Simulation summary

With r2SCAN+rVV10, we obtain for PbSb2Te4 (space group R-3m) a calculated minimum direct band gap of 0.48 eV. Calculations on scheelite-type yttrium arsenate (space group I4_1/a) (temperature: 300, grain: 20, mass of: As, mass: 50.9) with Boltzmann equation in r2SCAN, with As's mass set to 50.9 yield a r2SCAN Boltzmann-transport lattice thermal conductivity κ_lat at room temperature, averaged over x, y and z, with the mass of one element artificially changed of 10.87 W/m-K, a phonon thermal conductivity κ_ph in the highest-κ direction at room temperature, from the Boltzmann equation with r2SCAN and a modified mass for one element of 11.99 W/m-K, a r2SCAN BTE phonon thermal conductivity κ_ph in the direction of poorest heat conduction at room temperature, with one element assigned a different mass of 8.63 W/m-K, a κ_lat anisotropy ratio (max/min) at room temperature from the r2SCAN phonon BTE with mass substitution on a single element of 1.39, an isotopically pure average lattice thermal conductivity at room temperature (r2SCAN, BTE, one element's mass changed) of 10.88 W/m-K and a mean relative phonon linewidth at room temperature (BTE, r2SCAN, one element's mass changed) of 1.05 %.